Crystal & Space group & Functional & g(E$_{F}$) [per eV per atom] \\
\hline
ScIrIn5 & P4/mmm & r²SCAN & 0.32 \\
Zn$_{4}$Ag$_{8}$Y & I4/mmm & r²SCAN & 0.35 \\